Simulation summary

TaNb3N4O4 (Cm, monoclinic)
functional: PBE
remark: doubtful
m_h* (harmonic average over directions): 1.913 m₀

tetragonal germanium oxide, (100) surface, 11.2 Å film
functional: r²SCAN
remark: doubtful: it includes the strain energy of another functional's geometry
surface formation energy: 1.24 J/m²

HfZrSi2 (Pmn21), neutral Zr vacancy, 32-atom cell
functional: PBEsol
DOS near E_F (about ±0.4 eV): 0.369 states/eV per atom

WC-type tantalum monocarbide (P-6m2, hexagonal), (11-20) surface, 7.6 Å film
functional: PBE
remark: doubtful
DOS near E_F (about ±0.2 eV): 0.367 states/eV per atom

SnGe2Si5 (Amm2)
functional: LDA
volume per atom: 21.6 Å³ per atom

Sn3GeTeSe3 (Cm, monoclinic)
functional: PET-OMat-S (machine-learned potential)
volume per atom: 29.2 Å³ per atom

TiGeSi (Fdd2, orthorhombic), (100) surface, 3.7 Å film
functional: PW91
DOS near E_F (about ±0.2 eV): 0.664 states/eV per atom

Bi4O4Cl3Br (Amm2, orthorhombic), ultrathin sheet, 1 layer
functional: HSE06
calculated E_g^dir: 3.664 eV

Ge5STe4 (Cm, monoclinic), (010) surface, 6.1 Å film
functional: r²SCAN
conduction band minimum below the vacuum level: 4.24 eV

Li4H3O3Br (P21/m, monoclinic), substitutional Co on the Li site (Co_Li) (site 1 of 3), 12.5% Co
functional: PBEsol+U
calculated widest gap in the density of states around E_F: 1.929 eV
calculated ε(lowest unoccupied) − ε(highest occupied): 0.659 eV

SnSiO4 (Immm, orthorhombic)
functional: LDA
electron band mass: 0.26 m₀

potassium tantalum niobium oxide K3Ta2NbO9 (P-3m1, trigonal), neutral Ta monovacancy (V_Ta), 30-atom cell
functional: B3LYP
calculated widest gap in the density of states around E_F: 0.998 eV
calculated ε(lowest unoccupied) − ε(highest occupied): 0.000 eV
net magnetic moment of the simulation cell (spin only): 5 μB
largest single-site spin moment (m_max): 0.887 μB

Si6GeC5 (Pm, monoclinic)
functional: GFN1-xTB (tight binding)
DOS near E_F (about ±0.4 eV): 0.067 states/eV per atom
energy relative to the composition-weighted average of SiGe and SiC in their Pm forms: -21.14 meV per atom

SnS (tin(II) sulfide) (Pnma, orthorhombic), (010) surface, 6.0 Å film
functional: WC
conduction band minimum below the vacuum level: 4.14 eV
experiment: SnS (Pnma): electron affinity 3.65 eV (single crystal, 300 K, XPS and IPES)

CdFe2Sb2P6O24 (R-3, rhombohedral)
functional: PET-OMat-S (machine-learned potential)
volume per atom: 13.2 Å³ per atom

Sr2RuNbO6 (I4/m), neutral Sr vacancy, 30-atom cell, from the pure elements
functional: PW91
remark: doubtful: it includes the strain energy of another functional's geometry
defect formation energy: 5.34 eV

Al4P3As (Cm)
functional: PBE+D3(BJ)
remark: doubtful: it includes the strain energy of another functional's geometry
ΔE_f: -0.54 eV per atom

Mn3P2 (C2/m), neutral Mn vacancy (11-fold site), 30-atom cell, P-rich
functional: r²SCAN+rVV10
remark: doubtful: it includes the strain energy of another functional's geometry
defect formation energy: 0.50 eV

Nb2CN (P-6m2, hexagonal), (11-20) surface, 4.5 Å film
functional: PBEsol
DOS near E_F (about ±0.2 eV): 0.737 states/eV per atom

rock-salt InN (Fm-3m), (001) surface, 4.7 Å film
functional: LDA
surface formation energy: 1.02 J/m²

YAl2 (yttrium dialuminide) (Fd-3m, cubic), substitutional Lu on the Y site (Lu_Y), 1 in 8
functional: PBE
substitution energy: 0.20 eV

1T-platinum ditelluride
functional: r²SCAN
lattice constant a: 4.045 Å
unit cell dimension c: 5.516 Å
experiment: a = 4.01, c = 5.2 Å (CdI2 type (C6))

gallium lanthanum yttrium oxide Ga2LaYO6 (R32, rhombohedral)
functional: PBE
volume per atom: 11.8 Å³ per atom

WMoS3Te (P3m1, trigonal), substitutional P on the S site (P_S) (site 3 of 3), 1 in 12
functional: LDA
remark: doubtful: it includes the strain energy of another functional's geometry
substitution energy: 1.52 eV